r2SCAN gives tetragonal Ti2TaZn (space group P4/mmm, #123) a Bader partial charge averaged over Ti sites of 0.90 e, a Bader partial charge averaged over Ta sites of -0.61 e and a Bader partial charge averaged over Zn sites of -1.18 e. r2SCAN predicts that Sc5Si2Sb (space group I4/mcm) has a Bader partial charge averaged over Sc sites of 1.29 e, a Bader partial charge averaged over Si sites of -2.10 e and a Bader partial charge averaged over Sb sites of -2.26 e. r2SCAN gives Ti3Mo2Pd (space group P4/mmm) a Bader partial charge averaged over Ti sites of 1.18 e, a Bader partial charge averaged over Mo sites of -1.10 e and a Bader partial charge averaged over Pd sites of -1.34 e. r2SCAN gives rhombohedral Pb4Sn3WO13 (space group R3m, #160) a Bader partial charge averaged over Pb sites of 1.40 e, a Bader partial charge averaged over Sn sites of 2.60 e, a Bader partial charge averaged over W sites of 3.17 e and a Bader partial charge averaged over O sites of -1.27 e.